Simulation summary

## Si2N2O (space group Cmc21), Mn on Si's site, in its lowest form at each charge
DFT-HSE06 results
remark: not checked against measurements
transition level ε(0/1-) measured from the VBM: 2.11 eV
dε(0/-1)/dP, referenced to the VBM: 38 meV/GPa
pressure coefficient of the depth of the (0/-1) charge transition level below the conduction band edge: 20 meV/GPa

## (EtCp)Ir(CO)2/O2/NH3 three-step thermal ALD process for Ir on Ir(111), doses: 10 Pa for 2 s then 100 Pa for 10 s then 100 Pa for 10 s, with 5 s purges
a mean-field microkinetic model on rev-vdW-DF2 (worse than guessing on published processes) results
remark: this model missed its lab check; the precursor already loosens a ligand as it lands; the model has no sink for the precursor's carbon, so any that stays limits growth; self-limited growth, with solid C favoured
net Ir GPC at 200 °C: 0.45 atoms/nm²
net Ir GPC at 300 °C: 3.6 atoms/nm²

## the gas-phase reaction HfCp2Cl2 + cyclo[OSiH2OSiH2] → Hf(OSiH2OSiH2Cl)Cp2Cl, second reactant: a molecular model of a siloxane ring of two Si; surface modeled: silica
transition-state theory with Eckart tunneling on PW6B95-D3(BJ)//ωB97X-D3(BJ) results
remark: not checked against measurements; overstated, as the saddle lies below the reactants
common logarithm of the high-pressure limiting rate coefficient in cm³ molecule⁻¹ s⁻¹ at 100 °C: -12.2
common logarithm of the high-pressure limiting rate coefficient in cm³ molecule⁻¹ s⁻¹ at 200 °C: -12.9
common logarithm of the high-pressure limiting rate coefficient in cm³ molecule⁻¹ s⁻¹ at 300 °C: -13.3
common logarithm of the high-pressure limiting rate coefficient in cm³ molecule⁻¹ s⁻¹ at 400 °C: -13.6

## cobalt (space group P63/mmc, no. 194), free-standing 0.64 nm thick (10-10) film, slab of 6 atomic layers cleaved to leave Co 0.71 Å above the underlying plane on each face
DFT-PBEsol results
density of states at the Fermi level: 0.830 states/(eV atom)

## aluminum antimonide (space group F-43m, no. 216), B dopant on an Al site (B_Al), μi = μi(pure element) for every species
DFT-HSE06 results
remark: not checked against measurements
formation energy with the Fermi level at midgap: 2.16 eV
lowest-formation-energy charge state at midgap: 0.00 e
formation energy E_f of the defect with charge 0 for a Fermi level at the top of the valence band: 2.16 eV

## shorted FeCAP made of (001)-oriented Pca21 Hf0.5Zr0.5O2 and (111)-oriented, carbon-terminated TaC electrodes, 8 cation planes thick, ordered alloy, rock-salt TaC strained to fit the film, single domain, polarization counted from cubic fluorite, at the interface that the polarization points toward
r2SCAN+rVV10 results
remark: not checked against measurements; an electrode reconstructed; an interface reacted; the film reconstructed here
number of contacts from film Hf to electrode C, normalized by interface area: 13.9 per nm²
minimum distance between Hf in the film and C in the electrode: 2.17 Å
mean interfacial bond length between film Hf and electrode C: 2.56 Å
number of contacts from film Zr to electrode C, normalized by interface area: 11.4 per nm²
minimum distance between Zr in the film and C in the electrode: 2.19 Å
mean interfacial bond length between film Zr and electrode C: 2.56 Å

## ZrO2 (space group P42/nmc), Bi on Zr's site
DFT-HSE06 results
remark: spin-orbit coupling matters here, and is left out; the host's gap may be too narrow; this method missed its lab check
transition level ε(1+/1-) measured from the VBM: 2.19 eV
transition level ε(1+/1-) measured down from the CBM: 3.55 eV

## WF6 adsorbed on TiN(111) with a full monolayer of O at the next N lattice sites and 1/3 ML H bonded to the O, molecularly adsorbed at 1.08 per nm²
rev-vdW-DF2 results
remark: not checked against measurements; an idealized termination
ΔE_ads (negative means binding): -0.77 eV

## gas-phase reaction Si(CH3)3(OCH3) + Si(OH)2(OSiH3)2 → Si(CH3)3(OSi(OH)(OSiH3)2) + CH3OH, second reactant: a molecular model of a geminal silanol; surface modeled: silica
PBE0-D3(BJ)//ωB97X-D3(BJ) results
remark: not checked against measurements
enthalpy of the singlet transition state relative to the separated reactants at 298 K: 88.2 kJ mol⁻¹

## bixbyite indium oxide, Pt dopant on an In site (Pt_In), In site with S6 symmetry, charge state +1, free-carrier scattering neglected, defect concentration 1 × 10²⁰ cm⁻³
r2SCAN + T-matrix and Boltzmann transport results
remark: this method missed its lab check on dopants that give free carriers; the defect's scattering is probably a little low
average inverse relaxation time for phonon-defect scattering at 0.5 THz: 0.025 ns⁻¹
average inverse relaxation time for phonon-defect scattering at 1 THz: 0.36 ns⁻¹
average inverse relaxation time for phonon-defect scattering at 1.5 THz: 1.7 ns⁻¹
average inverse relaxation time for phonon-defect scattering at 2 THz: 5.2 ns⁻¹
average inverse relaxation time for phonon-defect scattering at 3 THz: 18 ns⁻¹
average inverse relaxation time for phonon-defect scattering at 4 THz: 28 ns⁻¹

## gas-phase reaction Mo2Cl8 → 2 MoCl4
r2SCAN+rVV10//PBE0-D3(BJ) results
remark: not checked against measurements; a ground state's spin is unsure
enthalpy of dissociation at 298 K: 44.7 kJ mol⁻¹

## Mo3Si (space group Pm-3n), off-center H on Si's site
LAK + defect scattering theory results
remark: not checked against measurements
residual resistivity increase per at.% of defects, dilute limit: 5.14 μΩ cm per at.%

## perovskite (BaTiO3)_8 containing 6 substitutional Ca at Ba positions, one special quasirandom structure, stress-free geometry, space group P42mc, pseudocubic a ≤ b ≤ c, mechanically clamped single domain at 0 K
DFT (LDA) results
remark: the same calculation in r2SCAN+rVV10 missed its lab check; the perovskite cell's tilts and polarity may come from its cation order; the cell is polar, so this may be a frozen ferroelectric's response
b-axis relative permittivity between −1 and +1 MV/cm: 139
b-axis polarisation at 1 MV/cm relative to zero field: 12.21 μC/cm2
energy stored per unit volume in a 1 MV/cm field parallel to b: 5.47 J/cm³

## clean a-Al2O3 slab, reacted HfCl4 (split into Cl3Hf (on Al and O) and Cl (on Al)), 0.90 nm⁻² coverage
r2SCAN on r2SCAN+rVV10 geometries results
remark: one small patch, and a learned potential made the glass; other products may be lower
E_vac(with adsorbate) − E_vac(without adsorbate): -0.02 eV

## the gas-phase reaction AlBr3 → AlBr2 + Br
r2SCAN-D4//PBE0-D3(BJ) results
remark: not checked against measurements
bond dissociation enthalpy at 298 K: 399.0 kJ mol⁻¹

## 3C-silicon carbide (space group F-43m, no. 216), interstitial Si (Si_i), 3C polytype, charge +1, spin 1/2, about Cs symmetry, nucleus: C with 4 Si at 1.85 to 1.90 Å, 4.25 Å from the atom with the most spin, mean of 2 alike
DFT-HSE06 results
remark: this charge is never the stable one; the state is in doubt
¹³C hyperfine A-tensor eigenvalue closest to zero: 30.6 MHz
intermediate-magnitude principal value of the ¹³C hyperfine tensor: 30.7 MHz
largest-magnitude principal component of the carbon-13 HFC tensor: 36.5 MHz
core polarisation term of the ¹³C isotropic HFCC: -1.30 MHz

## substitutional Ir on the W site in freestanding 2H-WS2 monolayer
DFT-HSE06 results
remark: such values missed their lab check
transition level ε(2+/1+) measured from the VBM: -0.27 eV
transition level ε(2+/1+) measured down from the CBM: 2.63 eV
CTL (+2/+1) w.r.t. vacuum: -6.39 eV
transition level ε(1+/0) measured from the VBM: 0.77 eV
transition level ε(1+/0) measured down from the CBM: 1.59 eV
CTL (+1/0) w.r.t. vacuum: -5.34 eV

## Cu_4 on the α-cristobalite SiO2(101) surface, surface Cl concentration 4.9 nm⁻², putative global minimum, unreacted with the surface
HSE06+D3(BJ)//r2SCAN+rVV10 results
remark: the same calculation in r2SCAN+rVV10 missed its lab check; rests on an intact structure that is metastable against reacting with the surface; the flat form isn't level
average adatom–adatom binding energy per atom of the cluster, isolated-adatom reference (positive = attractive): 1.37 eV
per-atom atomization energy of the supported cluster, to free atoms and the bare surface: 1.65 eV
energy to split into supported clusters of 2 and 2 atoms: 1.33 eV

## a shorted capacitor of polar (Pca21) ZrO2 (001) between Hf-ended HfN(111) electrodes, 8 cation planes thick, rock-salt HfN strained to fit the film, abrupt single-domain model, polarization counted from cubic fluorite
TASK on r2SCAN+rVV10 geometries results
remark: the same calculation in HSE06 missed its lab check; a band edge is near the Fermi level in r2SCAN+rVV10, so carriers may spill into the film
electron barrier Φe at the interface with negative bound polarization charge: 1.06 eV
electron SBH at the interface on the head side of the polarization vector: 0.06 eV
φBp at the interface where P points from the electrode into the film: 4.07 eV
hole Schottky barrier height with polarization pointing toward the interface: 5.08 eV

## Cu_6 cluster on monolayer WSe2, no chemical reaction with the support
rev-vdW-DF2 results
remark: the same calculation in r2SCAN+rVV10 missed its lab check
energy of the heaped or upright form less the flat-lying form: -0.13 eV

## substitutional fluorine impurity (F_O) in an amorphous oxide of Ga and Zn in the atomic ratio 1:5, O site, originally CN = 4 with r(O–Zn) = 1.89, 1.94, 1.96, 2.19 Å
DFT-r2SCAN results
remark: a learned potential made the glass; not checked against measurements; one site in one model; the ion has left its site, so it's more like an interstitial near a neutral vacancy
transition level ε(1+/1-) measured down from the CBM: -0.40 eV

## gas-phase reaction Pt(C5Me5)Me3 → PtMe3 + C5Me5
a collision-limit estimate on ωB97M-V//PBE0-D3(BJ) results
remark: not checked against measurements
upper bound on log10(k∞/s⁻¹) at 200 °C: -13.2
upper bound on log10(k∞/s⁻¹) at 300 °C: -7.2
upper bound on log10(k∞/s⁻¹) at 400 °C: -3.0

## clean (110) surface of tungsten, reaction HfCp(OMe)3 → C8H13HfO3* + H* (by C-H scission; HfCp(OMe)3 = (cyclopentadienyl)trimethoxohafnium) at a full inhibitor layer of acetic acid (bound by AcOH → C2H3O2* + ½ H2; 7.4 per nm²), less one molecule per cell,, 1.48 nm² supercell
r2SCAN+rVV10 results
Bader net atomic charge of the reacting W at the saddle point: 0.29 e
Bader net atomic charge of the reacting C at the saddle point: 0.35 e
Bader net atomic charge of the reacting H at the saddle point: -0.28 e

## gas-phase dissociative ionization e⁻ + 4-CF3C6H4NH2 → C7H4F3 (SMILES FC(F)(F)c1cc[c]cc1) + NH2⁺ + 2 e⁻, parent molecule: 4-(trifluoromethyl)aniline
B2GP-PLYP-D3(BJ)//ωB97X-D3(BJ) results
remark: this method's mean absolute error is over its lab check's limit
thermochemical threshold at 0 K: 15.61 eV